Simulation summary

formula & space group & theory & net magnetization [Bohr magnetons per atom] \\
\hline
titanium beryllium phosphide (TiBe$_2$P$_2$) & P6$_3$/mmc & DFT-r2SCAN & 0.00 \\